Calculated properties

Formula; Space group; Method; Maximum PM-phase persistent d-shell moment [Bohr magnetons]; Maximum short-time (τ = 0) d-shell moment [Bohr magnetons]; Effective mass enhancement
CuRuW; I4mm, tetragonal; PBEsol+DMFT; 0.208; 1.514; 1.156